Calculated properties

At the r²SCAN+D3(BJ) level, tetragonal Ca3S4Sr (space group P4/mmm) shows a ΔEf of -2.55 eV/atom.
According to HISS, AlLa2Y (space group I-4m2) (remark: without LO-TO splitting) has a top zone-centre optical mode of 170 cm-1.
According to r²SCAN, orthorhombic BNbW (space group Cmcm) has a DOS within ~0.2 eV of EF of 0.299 states/eV per atom and a directionally averaged resistivity–mean free path product of 15.68 10⁻¹⁶ Ω m².
At the DFT-LDA level, rhombohedral AsIn4NP2 (space group R3m) (under 6 GPa) shows a volume of 21.4 Å3/atom.
At the r²SCAN+D3(BJ)-ATM+SOC level, orthorhombic AgCuLa2 (space group Amm2) shows a ΔEf of -0.17 eV/atom.
According to GGA-PBEsol, CsScS2 (space group P63/mmc) has a ΔEf of -1.78 eV/atom.
At the PET-OMat-S (machine-learned potential) level, NbVIr2 (space group P4/mmm) shows a volume of 15.0 Å3/atom.
According to GGA-PBEsol, tetragonal AsPt5Zr (space group P4/mmm) has a lowest optical phonon frequency at Γ (imaginary shown as negative) of 80.13 cm-1, a ρab (phonon-limited, 300 K) of 46.48 μΩ cm, a phonon-limited electrical resistivity ρc at 300 K of 72.04 μΩ cm, a λep of 0.325 and an electron mean free path (EMFP) at 300 K of 5.871 nm.
According to optPBE-vdW, orthorhombic K2Li4PSb (space group Pmm2) has a conduction-band effective mass of 0.27 m0.
At the r²SCAN level, rhombohedral AsIn5N2P2 (space group R3m) (remark: without LO-TO splitting) shows a top zone-centre optical mode of 533 cm-1.
At the HSE level, tetragonal CsFr2H3 (space group I4/mmm) shows a computed E_gap of 2.94 eV.
At the GGA-PBEsol level, BaPt4Cd (space group F-43m) (on the lattice of BaPt4In) shows a lowest optical phonon frequency at Γ (imaginary shown as negative) of 62.70 cm-1.
At the MACE-MPA-0 (machine-learned potential) level, trigonal Cd3Mg3Se2Te4 (space group P3m1) (-0.5% isotropic strain within the (0001) plane) shows a volume of 33.0 Å3/atom.
According to r²SCAN, L12 Pt3Sn (space group Pm-3m) (+1% isotropic strain within the (001) plane) (remark: without LO-TO splitting) has a top zone-centre optical mode of 170 cm-1.
At the optB88-vdW level, MnRuNiGa (space group I-4m2) shows a DOS within ~0.4 eV of EF of 0.710 states/eV per atom, a spin polarization P close to the Fermi level of 52.16 % and a largest on-site spin moment of 3.141 μ_B.
According to DFT-LDA, cubic Cs2H6Pd (space group Fm-3m) has a Voigt–Reuss–Hill shear modulus of 5.49 GPa, a Young's modulus (Voigt–Reuss–Hill average) of 14.80 GPa, an elastic stiffness constant C11 of 23.17 GPa, an elastic stiffness constant C12 of 12.95 GPa and an elastic stiffness constant C44 of 5.75 GPa.
According to r²SCAN, orthorhombic As2MoTa (space group Imm2) (-1% isotropic strain within the (100) plane) has a volume of 16.6 Å3/atom.
According to HSE, monoclinic MgO6Sr2Te (space group C2/m) has a ΔEf of -2.42 eV/atom.
According to r²SCAN+rVV10, rhombohedral PbSe2Te2Zn3 (space group R3m) has a conduction-band effective mass of 0.51 m0.
At the MACE-MPA-0 (machine-learned potential) level, rhombohedral AlAs3In3P (space group R3m) (uniaxial strain ∥ [1-100]: -1.5%) (remark: without LO-TO splitting) shows a top zone-centre optical mode of 333 cm-1.
According to SCAN+rVV10, orthorhombic MgPb2S3 (space group Immm) has a volume of 23.3 Å3/atom.
According to r²SCAN, rhombohedral B2NP (space group R3m) (+0.75% isotropic strain within the (0001) plane) has a strain energy of 1.635 meV atom⁻¹ and an average in-plane stress (σxx + σyy)/2 (tensile > 0) of 3.934 GPa.
According to r²SCAN, Ba2MgMoO6 (space group Fm-3m) has a volume of 13.3 Å3/atom.
According to PET-MAD-S 1.6 (machine-learned potential), orthorhombic Ca2GaPt2 (space group Immm) has a K0 of 81 GPa.